Calculated properties

Q: What does r2SCAN ΔSCF on r2SCAN+rVV10 geometries give for a surface Mo atom (bonded to 10 Mo, and to F of the adsorbate; level with the adsorbate-free surface's top heavy atom; one of 3 alike) beside reacted CF2 (split into CF (on Mo) and F (on Mo)) on bare Mo(110) slab (adsorbed at a surface density of 0.89 × 10¹⁴ per cm²) (remark: its lab check passed, but had no case like this; other products may be lower)?
A: The E_B(Mo 3d5/2) (E_F = 0, calibrated to one experimental line) is 227.83 eV, the Mo 3d5/2 CLS relative to the substrate component is -0.06 eV, the Mo 3d5/2 CLS in the initial-state approximation, relative to the substrate peak is 0.12 eV and the core-hole screening contribution to the Mo 3d5/2 BE shift relative to the substrate signal is -0.18 eV.